{"compound": "Hf₂Pt₃S₇Se₃", "space_group": "No. 8", "method": "r2SCAN+rVV10", "calculated bandgap energy [eV]": 0.76}
{"compound": "ordered Sn₀.₄Ge₀.₆Te(010)", "space_group": "No. 8", "system": "8.5 Å film", "method": "vdW-DF-cx", "calculated bandgap energy [eV]": 0.55}
{"compound": "La4Ag3Zn", "space_group": "P4/mmm", "system": "In substituting for Zn, 1 in 4", "method": "r²SCAN", "a-axis lattice constant [angstrom]": 3.817, "unit-cell edge length c [angstrom]": 15.21, "average bond length at the dopant site (8 nearest neighbors) [angstrom]": 3.359, "relative variation of the volume per atom [%]": 0.867}
{"compound": "ScCu5", "space_group": "F-43m", "system": "neutral Sc vacancy, 48-atom cell, Cu-rich", "method": "rev-vdW-DF2", "remark": "doubtful: it includes the strain energy of another functional's geometry", "E_f [eV]": 2.27}